DFT results

crystal  symmetry  system  theory  remark  result
Al1 Fr1 Po2  C2/c, #15  -  HLE16  doubtful  mean electron mass 0.84 m_e
delafossite CuAlO2  R-3m, #166  As substitutional on O (As_O), 1 in 14  r2SCAN  -  lattice constant a 2.894 Å; lattice constant c 17.52 Å; mean distance from the doped site to its 4 nearest neighbours 2.305 Å; change in volume per atom 7.035 %
Cu1 Mg2 Y2  Ibam, #72  (010)-oriented surface, 13.5 Å film  HSE06  -  density of states within about 0.2 eV of the Fermi level 0.724 states/eV per atom
Ta1 Ti1 W2  Imm2, #44  (010)-oriented surface, 4.5 Å film  EAM (force field)  -  surface energy 2.0 J/m2
Cu4 Pd1 Pt5  P4/mmm, #123  (110)-oriented surface, 7.7 Å film  r2SCAN  -  surface energy 1.9 J/m2
La2 Pd1 Rh2  -  (100) slab, about 9 Å thick (on the ordered crystal's own axes)  PBEsol  -  lattice constant a 5.608 Å; lattice constant b 8.135 Å; mean distance to the nearest neighbour 2.677 Å; height between the outermost atoms 7.126 Å
monoclinic AlNbO4  C2/m, #12  Sn substitutional on Al (Sn_Al), 1 in 6  HSE06  -  lattice constant a 12.25 Å; lattice constant b 3.796 Å; lattice constant c 6.528 Å; mean distance from the doped site to its 6 nearest neighbours 2.034 Å; change in volume per atom 3.312 %
Nb1 S4 Se2 Sn2  C2/m, #12  -  HSE06+D3(BJ)  -  calculated band gap 0.0 eV
C1 N1 Si1 Ti3  P-3m1, #164  Ge substitutional on C (Ge_C), 1 in 8  SG4  -  density of states within about 0.4 eV of the Fermi level 0.389 states/eV per atom
Nb1 Sn2  I4/mcm, #140  (101)-oriented surface, 8.6 Å film  LDA  doubtful: it includes the strain energy of another functional's geometry  surface energy 1.3 J/m2
La3 Sn3 Y2  P6_3/mcm, #193  Bi substitutional on Sn (Bi_Sn), 1 in 12  PBEsol  -  density of states within about 0.4 eV of the Fermi level 1.025 states/eV per atom
Ge2 Hf1  P6_222, #180  (0001)-oriented surface, 7.0 Å film  r2SCAN  -  mean distance to the nearest neighbour 2.705 Å; distance between the film's outermost nuclei 4.668 Å; shortest distance between two atoms 2.688 Å